First-principles data

Compound; System; Functional; Remark; Result
an isolated pair of neutral B and I atoms; lowest electronic state found, head-on collision, by centre-of-mass energy; scalar-relativistic LDA; not checked against measurements; "distance of closest approach r0 at E = 1 eV 1.533 angstrom; distance of closest approach r0 at E = 3 eV 1.475 angstrom; distance of closest approach r0 at E = 10 eV 1.340 angstrom; distance of closest approach r0 at E = 30 eV 1.144 angstrom; distance of closest approach r0 at E = 100 eV 0.866 angstrom; distance of closest approach r0 at E = 300 eV 0.628 angstrom"
an isolated pair of neutral K and Lu atoms; lowest electronic state found, head-on collision, by centre-of-mass energy; scalar-relativistic PBE0; not checked against measurements; "distance of closest approach r0 at E = 1 eV 2.505 angstrom; distance of closest approach r0 at E = 3 eV 2.138 angstrom; distance of closest approach r0 at E = 10 eV 1.743 angstrom; distance of closest approach r0 at E = 30 eV 1.412 angstrom; distance of closest approach r0 at E = 100 eV 1.084 angstrom; distance of closest approach r0 at E = 300 eV 0.832 angstrom"
an isolated pair of neutral N and Zn atoms; lowest electronic state found, head-on collision, by centre-of-mass energy; scalar-relativistic ωB97M-V; not checked against measurements; "distance of closest approach r0 at E = 1 eV 1.611 angstrom; distance of closest approach r0 at E = 3 eV 1.429 angstrom; distance of closest approach r0 at E = 10 eV 1.217 angstrom; distance of closest approach r0 at E = 30 eV 0.999 angstrom; distance of closest approach r0 at E = 100 eV 0.749 angstrom; distance of closest approach r0 at E = 300 eV 0.552 angstrom"
isolated neutral Kr–Au atom pair; lowest-energy state found, zero impact parameter, as a function of c.m. collision energy; scalar-relativistic CCSD(T); not checked against measurements; "distance of closest approach r0 at E = 1000 eV 0.707 angstrom; distance of closest approach r0 at E = 3000 eV 0.517 angstrom"
an isolated pair of neutral Li and Xe atoms; lowest electronic state found, head-on collision, by centre-of-mass energy; scalar-relativistic MP2; not checked against measurements; "distance of closest approach r0 at E = 1 eV 2.145 angstrom; distance of closest approach r0 at E = 3 eV 1.822 angstrom; distance of closest approach r0 at E = 10 eV 1.472 angstrom; distance of closest approach r0 at E = 30 eV 1.136 angstrom; distance of closest approach r0 at E = 100 eV 0.794 angstrom; distance of closest approach r0 at E = 300 eV 0.555 angstrom"
an isolated pair of neutral Se and Te atoms; lowest electronic state found, head-on collision, by centre-of-mass energy; scalar-relativistic CCSD(T); not checked against measurements; "distance of closest approach r0 at E = 1 eV 1.895 angstrom; distance of closest approach r0 at E = 3 eV 1.826 angstrom; distance of closest approach r0 at E = 10 eV 1.672 angstrom; distance of closest approach r0 at E = 30 eV 1.460 angstrom; distance of closest approach r0 at E = 100 eV 1.172 angstrom; distance of closest approach r0 at E = 300 eV 0.919 angstrom"
isolated neutral Li–Sr atom pair; lowest-energy state found, zero impact parameter, as a function of c.m. collision energy; scalar-relativistic MP2; not checked against measurements; distance of closest approach r0 at E = 3000 eV 0.1744 angstrom
isolated neutral Fe–Cs atom pair; lowest-energy state found, zero impact parameter, as a function of c.m. collision energy; scalar-relativistic CCSD(T); "not checked against measurements; less sure, as one determinant describes the pair poorly"; "distance of closest approach r0 at E = 3 eV 1.966 angstrom; distance of closest approach r0 at E = 10 eV 1.652 angstrom"
isolated neutral S–Ni atom pair; lowest-energy state found, zero impact parameter, as a function of c.m. collision energy; scalar-relativistic CCSD(T); not checked against measurements; "distance of closest approach r0 at E = 1 eV 1.509 angstrom; distance of closest approach r0 at E = 3 eV 1.446 angstrom; distance of closest approach r0 at E = 10 eV 1.308 angstrom; distance of closest approach r0 at E = 30 eV 1.116 angstrom; distance of closest approach r0 at E = 100 eV 0.877 angstrom; distance of closest approach r0 at E = 1000 eV 0.4742 angstrom"
isolated neutral Si–Zn atom pair; lowest-energy state found, zero impact parameter, as a function of c.m. collision energy; scalar-relativistic r2SCAN; not checked against measurements; "distance of closest approach r0 at E = 1 eV 1.786 angstrom; distance of closest approach r0 at E = 3 eV 1.653 angstrom; distance of closest approach r0 at E = 10 eV 1.425 angstrom; distance of closest approach r0 at E = 30 eV 1.166 angstrom; distance of closest approach r0 at E = 100 eV 0.894 angstrom; distance of closest approach r0 at E = 300 eV 0.686 angstrom"
an isolated pair of neutral Al and S atoms; lowest electronic state found, head-on collision, by centre-of-mass energy; scalar-relativistic ωB97M-V; not checked against measurements; "distance of closest approach r0 at E = 1000 eV 0.4034 angstrom; distance of closest approach r0 at E = 3000 eV 0.2438 angstrom"
isolated neutral Ru–Ir atom pair; lowest-energy state found, zero impact parameter, as a function of c.m. collision energy; scalar-relativistic Hartree-Fock; "not checked against measurements; lacks spin-orbit coupling, which matters here"; "distance of closest approach r0 at E = 3 eV 1.965 angstrom; distance of closest approach r0 at E = 10 eV 1.681 angstrom; distance of closest approach r0 at E = 30 eV 1.422 angstrom; distance of closest approach r0 at E = 100 eV 1.179 angstrom"
isolated neutral Ni–Sb atom pair; lowest-energy state found, zero impact parameter, as a function of c.m. collision energy; scalar-relativistic PBE0; not checked against measurements; "distance of closest approach r0 at E = 1000 eV 0.623 angstrom; distance of closest approach r0 at E = 3000 eV 0.4496 angstrom"
an isolated pair of neutral C and Ga atoms; lowest electronic state found, head-on collision, by centre-of-mass energy; scalar-relativistic MP2; not checked against measurements; "distance of closest approach r0 at E = 1 eV 1.458 angstrom; distance of closest approach r0 at E = 3 eV 1.374 angstrom; distance of closest approach r0 at E = 10 eV 1.197 angstrom; distance of closest approach r0 at E = 30 eV 0.992 angstrom; distance of closest approach r0 at E = 100 eV 0.738 angstrom; distance of closest approach r0 at E = 300 eV 0.541 angstrom"
isolated neutral Nb–Pt atom pair; lowest-energy state found, zero impact parameter, as a function of c.m. collision energy; scalar-relativistic CCSD(T); "not checked against measurements; lacks spin-orbit coupling, which matters here"; "distance of closest approach r0 at E = 1 eV 1.739 angstrom; distance of closest approach r0 at E = 3 eV 1.690 angstrom; distance of closest approach r0 at E = 10 eV 1.576 angstrom; distance of closest approach r0 at E = 30 eV 1.408 angstrom; distance of closest approach r0 at E = 100 eV 1.178 angstrom"
isolated neutral Na–Sr atom pair; lowest-energy state found, zero impact parameter, as a function of c.m. collision energy; scalar-relativistic LDA; not checked against measurements; "distance of closest approach r0 at E = 1000 eV 0.4761 angstrom; distance of closest approach r0 at E = 3000 eV 0.3108 angstrom"
an isolated pair of neutral Be and Br atoms; lowest electronic state found, head-on collision, by centre-of-mass energy; scalar-relativistic Hartree-Fock; not checked against measurements; "distance of closest approach r0 at E = 1000 eV 0.3267 angstrom; distance of closest approach r0 at E = 3000 eV 0.1929 angstrom"
an isolated pair of neutral Mn and Pb atoms; lowest electronic state found, head-on collision, by centre-of-mass energy; scalar-relativistic CCSD(T); not checked against measurements; distance of closest approach r0 at E = 300 eV 0.898 angstrom
isolated neutral C–Ba atom pair; lowest-energy state found, zero impact parameter, as a function of c.m. collision energy; scalar-relativistic ωB97M-V; not checked against measurements; "distance of closest approach r0 at E = 1 eV 1.622 angstrom; distance of closest approach r0 at E = 3 eV 1.526 angstrom; distance of closest approach r0 at E = 10 eV 1.352 angstrom; distance of closest approach r0 at E = 30 eV 1.150 angstrom; distance of closest approach r0 at E = 100 eV 0.900 angstrom; distance of closest approach r0 at E = 300 eV 0.658 angstrom"
isolated neutral Y–Te atom pair; lowest-energy state found, zero impact parameter, as a function of c.m. collision energy; scalar-relativistic CCSD(T); not checked against measurements; "distance of closest approach r0 at E = 1 eV 2.064 angstrom; distance of closest approach r0 at E = 3 eV 1.989 angstrom; distance of closest approach r0 at E = 10 eV 1.819 angstrom; distance of closest approach r0 at E = 100 eV 1.245 angstrom; distance of closest approach r0 at E = 300 eV 0.959 angstrom; distance of closest approach r0 at E = 1000 eV 0.703 angstrom"
isolated neutral H–Lu atom pair; lowest-energy state found, zero impact parameter, as a function of c.m. collision energy; scalar-relativistic CCSD(T); not checked against measurements; "distance of closest approach r0 at E = 1 eV 1.247 angstrom; distance of closest approach r0 at E = 3 eV 1.160 angstrom; distance of closest approach r0 at E = 10 eV 0.976 angstrom; distance of closest approach r0 at E = 30 eV 0.758 angstrom; distance of closest approach r0 at E = 100 eV 0.536 angstrom; distance of closest approach r0 at E = 300 eV 0.363 angstrom"
isolated neutral N–Sn atom pair; lowest-energy state found, zero impact parameter, as a function of c.m. collision energy; scalar-relativistic ωB97M-V; not checked against measurements; "distance of closest approach r0 at E = 1 eV 1.511 angstrom; distance of closest approach r0 at E = 3 eV 1.448 angstrom; distance of closest approach r0 at E = 10 eV 1.316 angstrom; distance of closest approach r0 at E = 30 eV 1.133 angstrom; distance of closest approach r0 at E = 100 eV 0.881 angstrom; distance of closest approach r0 at E = 300 eV 0.658 angstrom"
an isolated pair of neutral Al and Ir atoms; lowest electronic state found, head-on collision, by centre-of-mass energy; scalar-relativistic ωB97M-V; not checked against measurements; "distance of closest approach r0 at E = 300 eV 0.792 angstrom; distance of closest approach r0 at E = 1000 eV 0.560 angstrom; distance of closest approach r0 at E = 3000 eV 0.3905 angstrom"
isolated neutral Cu–Rb atom pair; lowest-energy state found, zero impact parameter, as a function of c.m. collision energy; scalar-relativistic PBE0; not checked against measurements; "distance of closest approach r0 at E = 1 eV 1.975 angstrom; distance of closest approach r0 at E = 3 eV 1.796 angstrom; distance of closest approach r0 at E = 10 eV 1.541 angstrom; distance of closest approach r0 at E = 30 eV 1.294 angstrom; distance of closest approach r0 at E = 100 eV 1.024 angstrom; distance of closest approach r0 at E = 300 eV 0.805 angstrom"